Simulation summary

rVV10 gives PNO2F6 [C2/m] a formation energy of -1.84 eV/atom.